Simulation summary

Formula & Symmetry & Theory & Result \\
\hline
C40H28N2NiO6 & P-1 & r2SCAN+rVV10 & N local moment 0.04 Bohr magnetons; Ni local moment 1.65 Bohr magnetons \\
triclinic C$_{24}$H$_{32}$CoN$_{10}$O$_{10}$ & P$\bar{1}$ & r2SCAN+rVV10 & Co local moment 2.60 Bohr magnetons \\
tetragonal SrAgHg$_{2}$F$_{8}$ & I$\bar{4}$m2 & r2SCAN meta-GGA & Ag local moment 0.58 Bohr magnetons; F local moment 0.05 Bohr magnetons \\
cubic Fr$_{2}$RbEuF$_{6}$ & Fm$\bar{3}$m & r2SCAN meta-GGA & Eu local moment 5.87 Bohr magnetons \\
Sr2PdScO6 & P21/c & r2SCAN meta-GGA & Pd local moment 0.30 Bohr magnetons \\
tetragonal Rb$_{2}$MnBr$_{5}$ & I4mm & r2SCAN+U+rVV10 & Mn local moment 3.99 Bohr magnetons \\
KAg2PuCl6 & R-3 & r2SCAN+U & Pu local moment 4.73 Bohr magnetons \\
Yb2(C3H2O6)3·6H2O & R32 & r2SCAN+rVV10 & Yb local moment 0.96 Bohr magnetons \\
Cr3Ru & P4/mmm & r2SCAN meta-GGA & Ru local moment -0.32 Bohr magnetons \\
hexagonal FePt$_{5}$ & P$\bar{6}$2m & r2SCAN meta-GGA & Fe local moment 3.55 Bohr magnetons \\
monoclinic Tl$_{2}$FePu$_{3}$O$_{12}$ & C2/m & r2SCAN meta-GGA & Fe local moment 3.69 Bohr magnetons \\
MnCo3Al4 & P4/mmm & r2SCAN meta-GGA & Mn local moment 2.78 Bohr magnetons \\
NaEu4S5 & I4/m & r2SCAN+rVV10 & Eu local moment 6.65 Bohr magnetons \\
CrAm3N5 & I4/mcm & r2SCAN meta-GGA & Cr local moment 0.51 Bohr magnetons \\
orthorhombic Ti$_{4}$BiSb & Cmmm & r2SCAN meta-GGA & Bi local moment -0.05 Bohr magnetons; Sb local moment -0.05 Bohr magnetons \\
triclinic C$_{16}$H$_{28}$CuN$_{4}$O$_{14}$ & P$\bar{1}$ & r2SCAN+rVV10 & Cu local moment 0.70 Bohr magnetons \\